| crystal | symmetry | system | method | CBM depth below vacuum [eV] |
|---|---|---|---|---|
| trigonal Cs3RbK2Sb2 | No. 156 | (11-20) facet, 15.4 Å film | DFT (PBEsol) | 2.2 |